DFT results

With GGA-PBEsol, we obtain for a two-dimensional crystal of Bi2Te2S a mean electron mass of 0.10 electron masses. With WC, we obtain for lithium aluminum selenide (Pna21) a hole mass (harmonic mean over directions) of 0.693 m_e.